Simulation summary

two H atoms trapped in an O vacancy in low-density amorphous InGaZnO₄ (ρ = 5.53 g/cm³), averaged over sites by HSE06 + transition-state theory with r²SCAN prefactors (remark: a learned potential made the glass; not checked against measurements) -> log10 of the lowest-barrier hop's rate per second (charge 0, H moves among the metals, at 100 °C) 1.4, log10 of the lowest-barrier hop's rate per second (charge 0, H moves among the metals, at 250 °C) 4.7, log10 of the lowest-barrier hop's rate per second (charge 0, H moves among the metals, at 400 °C) 6.5
O vacancy holding two H in amorphous In-Ga-Zn oxide (In:Ga:Zn = 10:1:1), averaged over sites by HSE06 (relaxed in HSE06) + transition-state theory with r²SCAN prefactors (remark: a learned potential made the glass; not checked against measurements; a larger cell would probably lower r2SCAN's barrier at most sites) -> log10 of the lowest-barrier hop's rate per second (charge 0, from two H on metals to H2, at 100 °C) -3.8, log10 of the lowest-barrier hop's rate per second (charge 0, from two H on metals to H2, at 250 °C) 1.1, log10 of the lowest-barrier hop's rate per second (charge 0, from two H on metals to H2, at 400 °C) 3.9